Simulation summary

compound; space group; functional; result
UVO5; Pbcm; r2SCAN+U; "elastic stiffness constant C44 96.2 GPa; elastic stiffness constant C55 31.3 GPa; elastic stiffness constant C66 34.8 GPa"
Sc2Se2S; C2/m; DFT-r2SCAN; "elastic stiffness constant C44 24.6 GPa; elastic stiffness constant C55 33.3 GPa; elastic stiffness constant C66 33.8 GPa; elastic stiffness constant C15 9.8 GPa; elastic stiffness constant C25 1.0 GPa; elastic stiffness constant C35 16.4 GPa"
HfNbZn2; P4/mmm; DFT-r2SCAN; "elastic stiffness constant C11 204 GPa; elastic stiffness constant C12 103 GPa; elastic stiffness constant C13 104 GPa; elastic stiffness constant C33 183 GPa; elastic stiffness constant C44 109 GPa; elastic stiffness constant C66 33.9 GPa"
Sc5Ir4In; P4/mmm; DFT-r2SCAN; "elastic stiffness constant C11 261 GPa; elastic stiffness constant C12 67.4 GPa; elastic stiffness constant C13 84.9 GPa; elastic stiffness constant C33 184 GPa; elastic stiffness constant C44 71.1 GPa; elastic stiffness constant C66 67.5 GPa"
Y4GaPTe2; P2/m; r2SCAN+rVV10; elastic stiffness constant C46 20.4 GPa
Bi3Se4; Cmmm; r2SCAN+rVV10; "elastic stiffness constant C44 12.3 GPa; elastic stiffness constant C55 29.2 GPa; elastic stiffness constant C66 12.5 GPa"
BaAsS3; P2_1/c; r2SCAN+rVV10; elastic stiffness constant C46 -4.4 GPa
ScRhPt2; P4/mmm; DFT-r2SCAN; "elastic stiffness constant C11 322 GPa; elastic stiffness constant C12 162 GPa; elastic stiffness constant C13 163 GPa; elastic stiffness constant C33 322 GPa; elastic stiffness constant C44 136 GPa; elastic stiffness constant C66 133 GPa"
ZnFeSn2O6; P1; r2SCAN+U; "elastic stiffness constant C11 307 GPa; elastic stiffness constant C12 156 GPa; elastic stiffness constant C13 109 GPa; elastic stiffness constant C22 281 GPa; elastic stiffness constant C23 97.9 GPa; elastic stiffness constant C33 211 GPa"
C9H12OS5; P-1; r2SCAN+rVV10; "elastic stiffness constant C45 2.5 GPa; elastic stiffness constant C46 -0.4 GPa; elastic stiffness constant C56 -1.6 GPa"
Sc4SiTe2S; P2/m; DFT-r2SCAN; "elastic stiffness constant C11 141 GPa; elastic stiffness constant C12 38.5 GPa; elastic stiffness constant C13 49.3 GPa; elastic stiffness constant C22 141 GPa; elastic stiffness constant C23 51.1 GPa; elastic stiffness constant C33 137 GPa"
MgMnSi2O6; C2/c; r2SCAN+U; "elastic stiffness constant C11 184 GPa; elastic stiffness constant C12 78.5 GPa; elastic stiffness constant C13 81.2 GPa; elastic stiffness constant C22 129 GPa; elastic stiffness constant C23 67.8 GPa; elastic stiffness constant C33 211 GPa"
Bi2InTe4; R-3m; r2SCAN+rVV10; "elastic stiffness constant C11 54.7 GPa; elastic stiffness constant C12 28.5 GPa; elastic stiffness constant C13 22.6 GPa; elastic stiffness constant C33 45.1 GPa; elastic stiffness constant C44 12.6 GPa; elastic stiffness constant C14 -2.0 GPa"
CuTiTeO6; C2/c; DFT-r2SCAN; elastic stiffness constant C46 4.2 GPa
C14H6Dy2K2O18; P-1; r2SCAN+rVV10; "elastic stiffness constant C11 91.6 GPa; elastic stiffness constant C12 27.3 GPa; elastic stiffness constant C13 17.8 GPa; elastic stiffness constant C22 60.2 GPa; elastic stiffness constant C23 19.5 GPa; elastic stiffness constant C33 78.0 GPa"
Co2RuGaC; P4/mmm; DFT-r2SCAN; "elastic stiffness constant C11 398 GPa; elastic stiffness constant C12 151 GPa; elastic stiffness constant C13 110 GPa; elastic stiffness constant C33 503 GPa; elastic stiffness constant C44 98.3 GPa; elastic stiffness constant C66 99.0 GPa"